cubic Ba2NaO6I (space group Fm-3m, No. 225) was studied in DFT-r2SCAN, where its theoretical minimum vertical band gap equals 2.687 eV.

monoclinic C2I4O2Pt2 (space group C2/c, No. 15) (at 2 GPa) was studied in HSE06+D3(BJ), where its theoretical minimum vertical band gap equals 2.446 eV and its reciprocal of the direction-averaged inverse hole effective mass equals 1.451 m₀.